Simulation summary

## GdNi₂Si₃ in #191
PET-OMat-S (machine-learned potential) results
Hill-averaged shear modulus GH: 70.19 GPa
modulus of elasticity (Hill average): 178.9 GPa
elastic stiffness c11: 223.8 GPa
elastic stiffness c12: 108.0 GPa
elastic stiffness c13: 55.23 GPa
elastic stiffness c33: 307.7 GPa

## NiPd₅Ge₂Si in #6
LAK results
computed bandgap: 0.00 eV